Calculated properties

| formula | case | theory | remark | CBM effective mass [m_0] |
|---|---|---|---|---|
| α-GeS | 2D slab, number of layers: 1 | rVV10 | doubtful | 0.27 |